Calculated properties

We ran HSE06-D3(BJ)//r2SCAN+rVV10 on the etch step (*O)2SiF2 + HF(g) + H2O(g) → (*O)SiF3 + *OH + H2O(g) (HF breaking the Si-O back bond, with H2O as the proton's relay; once the site has reacted with 2 HF) on bare α-quartz SiO2(0001), closed by siloxane bridges (1.44 nm² cell) (remark: r2SCAN+rVV10 missed its lab check on barriers; a better way to the gas may need less) and found that its maximum energy increase from any state to any later state along the reaction path, counting desorption is 0.60 eV. We ran HSE06-D3(BJ)//r2SCAN+rVV10 on the ligand transfer F* + TiCl4 → Cl* + TiFCl3, which hands Cl to a top Hf atom (originally bonded to 5 F and 3 O; already with 2 Cl in place of as many F; already 2.8 Å from its original site) on m-HfO2(-111) fluorinated to 18.3 F per nm² (A = 1.31 nm² per surface cell) (remark: r2SCAN+rVV10 missed its lab check on barriers; a higher saddle may lie on the way; a ligand has nearly transferred in the adsorbed state; a lower path may exist; a more strongly bound state lies off this path; includes a rearrangement after desorption; the barrier may be largely the molecule's release from another site; the starting surface has a lower form; the surface is metastable, as it has a lower form) and found that its highest overall barrier between any state and a later state, with the desorption step counted is 1.54 eV.